Computed values

GeSi5C2 (space group Amm2) | r²SCAN | longest distance from Si to its first shell of neighbours 2.293 Å